DFT results

## Cu2STe (I-42d)
DFT (PBEsol) results
K0: 81 GPa

## Co3PdNi2 (P3m1)
EAM (force field) results
K0: 174 GPa